DFT results

compound  case  functional  remark  result
a-GaZnO (Ga:Zn = 5:1)  O atom (bonded to 2 Ga and 2 Zn; to 2 Ga and 1 Zn without the defect; 2.62 Å from the defect) at an O vacancy holding two H (charge 0; as two H on metals; the missing O was bonded to 3 Ga; nearest metals Ga at 1.7 Å, Ga at 1.9 Å, Ga at 2.1 Å, Zn at 2.9 Å and Ga at 3.0 Å)  r2SCAN  such values missed their lab check; a learned potential made the glass  quadrupole coupling C_Q of ¹⁷O 2.27 MHz; field-gradient asymmetry η 0.51
amorphous InGaZnO_x (In/Ga/Zn molar ratio 3/2/1)  O atom (bonded to 1 In and 2 Ga; 2.43 Å from the defect) at an O vacancy holding two H (charge +2; as one H on metal and a hydroxyl; the missing O was bonded to 1 In, 1 Ga and 1 Zn; nearest metals Zn at 1.9 Å, Ga at 1.9 Å, In at 2.3 Å, Ga at 3.3 Å and In at 3.7 Å)  LAK on r2SCAN geometries  such values missed their lab check; a learned potential made the glass  quadrupole coupling C_Q of ¹⁷O 5.31 MHz
amorphous InGaZnO_x (In/Ga/Zn molar ratio 2/1/2)  O atom (bonded to 2 In and 1 Zn; 3.60 Å from the defect) at two interstitial H from a split H2 (charge 0; as one H on metal and a hydroxyl; the metals nearest to either H are In at 1.9 Å, Zn at 2.4 Å, Zn at 2.4 Å, Zn at 2.5 Å and Zn at 2.5 Å)  r2SCAN  such values missed their lab check; a learned potential made the glass  quadrupole coupling C_Q of ¹⁷O 4.74 MHz; field-gradient asymmetry η 0.30
a-GaZnO (Ga:Zn = 1:2)  O atom (bonded to 3 Zn; 2.78 Å from the defect) at interstitial H (charge +1; as a hydroxyl; nearest metals Zn at 2.4 Å, Zn at 2.4 Å, Zn at 2.4 Å, Ga at 2.6 Å and Zn at 2.8 Å)  LAK on r2SCAN geometries  such values missed their lab check; a learned potential made the glass; includes a lasting rearrangement of the glass  quadrupole coupling C_Q of ¹⁷O 3.42 MHz
a-GaZnO (Ga:Zn = 1:1)  O atom (bonded to 1 Ga and 2 Zn; 3.03 Å from the defect) at interstitial H (charge +1; as a hydroxyl; nearest metals Zn at 2.4 Å, Zn at 2.4 Å, Zn at 2.6 Å, Ga at 2.7 Å and Zn at 2.7 Å)  LAK on r2SCAN geometries  such values missed their lab check; a learned potential made the glass; includes a lasting rearrangement of the glass  quadrupole coupling C_Q of ¹⁷O 3.41 MHz
amorphous InGaZnO_x (In/Ga/Zn molar ratio 1/1/2)  O atom (bonded to 2 In and 2 Zn at 1.99 to 2.32 Å), defect-free, quenched sample 7  HSE06 on r2SCAN geometries  such values missed their lab check; a learned potential made the glass  quadrupole coupling C_Q of ¹⁷O 1.85 MHz
amorphous InGaZnO_x (In/Ga/Zn molar ratio 2/3/1)  O atom (bonded to 1 In and 2 Ga; 2.72 Å from the defect) at interstitial H (charge -1; as H on metal; nearest metals In at 1.7 Å, In at 3.0 Å, Ga at 3.1 Å, Ga at 3.3 Å and Ga at 3.6 Å)  LAK on r2SCAN geometries  such values missed their lab check; a learned potential made the glass; usually not the lowest form at this charge  quadrupole coupling C_Q of ¹⁷O 5.16 MHz
amorphous-phase In2O3  O atom (neighbours In at 2.04 Å (which has 4 O), In at 2.10 Å (5 O), In at 2.10 Å (6 O); 2.86 Å from the defect) at an O vacancy holding one H (charge +1; as H on metal; the missing O was bonded to 4 In; nearest metals In at 2.0 Å, In at 2.3 Å, In at 2.4 Å, In at 2.8 Å and In at 4.0 Å)  HSE06 on r2SCAN geometries  such values missed their lab check; a learned potential made the glass; the sign means little, as η is near 1  quadrupole coupling C_Q of ¹⁷O -4.83 MHz; field-gradient asymmetry η 0.96
amorphous InGaZnO_x (In/Ga/Zn molar ratio 10/1/1)  O atom (bonded to 2 In and 1 Ga; 2.70 Å from the defect) at interstitial H (charge -1; as a hydroxyl; nearest metals In at 2.5 Å, In at 2.6 Å, In at 2.7 Å, In at 2.7 Å and In at 3.0 Å)  r2SCAN  such values missed their lab check; a learned potential made the glass; it may ionize in a larger cell; metals trap two of the electrons, and in HSE06 such forms are almost never as stable as charge +1; includes a lasting rearrangement of the glass  quadrupole coupling C_Q of ¹⁷O -3.33 MHz; field-gradient asymmetry η 0.74
amorphous In-Ga oxide (In:Ga = 1:5)  O atom (bonded to 1 In and 2 Ga; 2.56 Å from the defect) at an O vacancy (charge +2; the missing O was bonded to 3 Ga; nearest metals Ga at 2.1 Å, Ga at 2.3 Å, Ga at 2.7 Å, Ga at 2.7 Å and Ga at 3.8 Å)  LAK on r2SCAN geometries  such values missed their lab check; a learned potential made the glass  quadrupole coupling C_Q of ¹⁷O 5.30 MHz
a-GaZnO (Ga:Zn = 1:5)  O atom (bonded to 1 Ga and 2 Zn; to 1 Ga and 3 Zn without the defect; 2.61 Å from the defect) at an O vacancy holding one H (charge -1; as H on metal; the missing O was bonded to 1 Ga and 3 Zn; nearest metals Zn at 1.6 Å, Zn at 2.2 Å, Zn at 2.2 Å, Ga at 2.3 Å and Zn at 3.3 Å)  r2SCAN  such values missed their lab check; a learned potential made the glass; it may ionize in a larger cell; metals trap two of the electrons, and in HSE06 such forms are almost never as stable as charge +1  quadrupole coupling C_Q of ¹⁷O 5.67 MHz; field-gradient asymmetry η 0.51
amorphous InGaZnO_x (In/Ga/Zn molar ratio 1/1/4)  O atom (neighbours Zn at 1.88 Å (which has 3 O), Zn at 1.99 Å (4 O), In at 2.22 Å (5 O), In at 2.39 Å (6 O); 2.98 Å from the defect) at an O vacancy (charge +2; the missing O was bonded to 1 Ga and 2 Zn; nearest metals Zn at 2.1 Å, Zn at 2.3 Å, Ga at 2.9 Å, Zn at 3.1 Å and Zn at 3.2 Å)  r2SCAN  such values missed their lab check; a learned potential made the glass  quadrupole coupling C_Q of ¹⁷O 1.70 MHz; field-gradient asymmetry η 0.71
amorphous In-Ga-Zn oxide (In:Ga:Zn = 3:1:1)  O atom (bonded to 4 In; 3.26 Å from the defect) at an O vacancy holding two H (charge +2; as one H on metal and a hydroxyl; the missing O was bonded to 4 In; nearest metals In at 2.1 Å, In at 2.5 Å, In at 2.6 Å, In at 3.1 Å and In at 3.7 Å)  r2SCAN  such values missed their lab check; a learned potential made the glass; the sign means little, as η is near 1  quadrupole coupling C_Q of ¹⁷O -1.72 MHz; field-gradient asymmetry η 0.94
a-GaZnO (Ga:Zn = 2:1)  O atom (bonded to 2 Ga and 1 Zn; 3.24 Å from the defect) at an O vacancy with one H 2.6 Å away (charge -1; as H on metal; the missing O was bonded to 3 Ga; the metals nearest to the vacant site are Ga at 1.4 Å, Ga at 1.6 Å, Ga at 2.2 Å, Ga at 3.4 Å and Zn at 3.4 Å)  r2SCAN  such values missed their lab check; a learned potential made the glass; metals trap two of the electrons  quadrupole coupling C_Q of ¹⁷O 5.62 MHz; field-gradient asymmetry η 0.63
amorphous In-Ga-Zn oxide (In:Ga:Zn = 1:3:2)  O atom (bonded to 2 In, 1 Ga and 1 Zn; 2.91 Å from the defect) at an O vacancy with one H 2.1 Å away (charge -1; as H on metal; the missing O was bonded to 1 In, 1 Ga and 1 Zn; the metals nearest to the vacant site are Zn at 1.5 Å, Ga at 1.6 Å, In at 2.4 Å, Ga at 3.1 Å and Zn at 3.3 Å)  r2SCAN  such values missed their lab check; a learned potential made the glass; the structure isn't a minimum in HSE06; metals trap two of the electrons, and in HSE06 such forms are almost never as stable as charge +1  quadrupole coupling C_Q of ¹⁷O 2.49 MHz; field-gradient asymmetry η 0.82
a-InGaO (In:Ga = 3:1)  O atom (bonded to 3 In; 2.97 Å from the defect) at interstitial H (charge -1; as H on metal; nearest metals In at 1.9 Å, In at 1.9 Å, In at 2.4 Å, In at 3.1 Å and In at 3.2 Å)  HSE06 on r2SCAN geometries  such values missed their lab check; a learned potential made the glass; usually not the lowest form at this charge  quadrupole coupling C_Q of ¹⁷O 5.09 MHz
a-InZnO (In:Zn = 1:2)  O atom (bonded to 2 In and 2 Zn at 1.95 to 2.51 Å), defect-free, quenched sample 6  HSE06 on r2SCAN geometries  such values missed their lab check; a learned potential made the glass; the sign means little, as η is near 1  quadrupole coupling C_Q of ¹⁷O 3.07 MHz
a-InGaO (In:Ga = 2:1)  O atom (bonded to 2 In and 1 Ga; 3.21 Å from the defect) at an O vacancy (charge 0; the missing O was bonded to 1 In and 2 Ga; nearest metals Ga at 1.5 Å, In at 2.1 Å, Ga at 2.1 Å, In at 3.0 Å and In at 3.5 Å)  r2SCAN  such values missed their lab check; a learned potential made the glass  quadrupole coupling C_Q of ¹⁷O 5.28 MHz; field-gradient asymmetry η 0.46
underdense amorphous InGaZnO4 of density 5.24 g/cm³  O atom (bonded to 2 In and 2 Zn; 3.78 Å from the defect) at an O vacancy with one H 3.7 Å away (charge -1; as H on metal; the missing O was bonded to 1 In and 2 Zn; the metals nearest to the vacant site are In at 1.7 Å, Zn at 1.8 Å, Zn at 1.9 Å, Zn at 2.5 Å and Zn at 3.2 Å)  r2SCAN  such values missed their lab check; a learned potential made the glass; metals trap two of the electrons, and in HSE06 such forms are almost never as stable as charge +1  quadrupole coupling C_Q of ¹⁷O 0.93 MHz; field-gradient asymmetry η 0.72
amorphous In-Zn oxide (In:Zn = 1:1)  O atom (bonded to 1 In and 3 Zn; 2.96 Å from the defect) at an O vacancy holding one H (charge -1; as H on metal; the missing O was bonded to 3 In; nearest metals In at 2.1 Å, In at 2.2 Å, In at 2.3 Å, Zn at 3.1 Å and Zn at 3.2 Å)  HSE06 on r2SCAN geometries  such values missed their lab check; a learned potential made the glass; it may ionize in a larger cell; metals trap two of the electrons, and in HSE06 such forms are almost never as stable as charge +1  quadrupole coupling C_Q of ¹⁷O -1.54 MHz
a-InZnO (In:Zn = 2:1)  O atom (bonded to 3 In and 1 Zn; 3.16 Å from the defect) at an O vacancy (charge +2; the missing O was bonded to 3 In and 1 Zn; nearest metals In at 2.3 Å, In at 2.5 Å, In at 2.6 Å, In at 2.8 Å and Zn at 2.9 Å)  r2SCAN  such values missed their lab check; a learned potential made the glass; includes a lasting rearrangement of the glass  quadrupole coupling C_Q of ¹⁷O 1.99 MHz; field-gradient asymmetry η 0.88
amorphous In-Zn oxide (In:Zn = 5:1)  O atom (bonded to 3 In and 1 Zn at 1.98 to 2.25 Å), defect-free, quenched sample 7  HSE06 on r2SCAN geometries  such values missed their lab check; a learned potential made the glass  quadrupole coupling C_Q of ¹⁷O 1.84 MHz
a-InGaO (In:Ga = 1:2)  O atom (bonded to 2 In and 2 Ga; 3.51 Å from the defect) at interstitial H (charge -1; as a hydroxyl; nearest metals Ga at 2.5 Å, Ga at 2.6 Å, In at 2.9 Å, In at 3.1 Å and Ga at 3.3 Å)  r2SCAN  such values missed their lab check; a learned potential made the glass; it may ionize in a larger cell; metals trap two of the electrons, and in HSE06 such forms are almost never as stable as charge +1  quadrupole coupling C_Q of ¹⁷O -2.04 MHz; field-gradient asymmetry η 0.65
amorphous In-Ga-Zn oxide (In:Ga:Zn = 1:2:1)  O atom (bonded to 1 In and 2 Ga; 3.64 Å from the defect) at interstitial H (charge +1; as a hydroxyl; nearest metals Ga at 2.4 Å, Ga at 2.8 Å, Ga at 2.8 Å, Zn at 2.8 Å and Ga at 2.9 Å)  HSE06 on r2SCAN geometries  such values missed their lab check; a learned potential made the glass; includes a lasting rearrangement of the glass  quadrupole coupling C_Q of ¹⁷O 5.24 MHz